Calculated properties

compound	symmetry	method	mean atomic volume [Å³/atom]
Zr2PdGe2	P4/mbm	r²SCAN+D3(BJ)-ATM	17.7
AuBe5-type Ni5Hf	-	r2SCAN	12.1